Simulation summary

## HNMe2 adsorbed on Ge(100)-(2×1), with one SH and one H on each dimer, and every SH on the same side of the row, molecular adsorption, coverage 0.78 nm⁻²
ωB97M-V//r²SCAN+rVV10 results
remark: not checked against measurements; at best metastable, as a reacted form is lower in r2SCAN+rVV10
adsorbate binding energy E_b (more negative = stronger binding): -0.44 eV